Computed values

Al3RhTa2 in #194 was studied in DFT (r2SCAN), where its density of electronic states g(E) within roughly 0.4 eV on either side of the Fermi level equals 0.535 states/eV per atom.
Within OFR2, ordered Zn0.5Cd0.5I2 in #17 is found to have a hole conductivity effective mass (directional harmonic mean) of 0.809 m0.
Within DFT-LDA, Al2NiLi in #225 is found to have an atomic volume of 12.1 Å^3/atom.
GaTi4Si in #97 was studied in MACE-MPA-0 (machine-learned potential), where its atomic volume equals 15.9 Å^3/atom.